Calculated properties

inward transport of atomic fluorine at the PtSi (011) facet terminated by silicon, axes b < a < c, 1.3 F atoms/nm², from its most stable site up to 2.37 Å deep to that 2.37 to 4.73 Å deep; RPBE + harmonic transition-state theory on rescaled rev-vdW-DF2 geometries and vibrations (remark: not checked against measurements); base-10 logarithm of the rate constant in s⁻¹ at 200 °C -7.1; base-10 logarithm of the rate constant in s⁻¹ at 300 °C -3.6; base-10 logarithm of the rate constant in s⁻¹ at 400 °C -1.2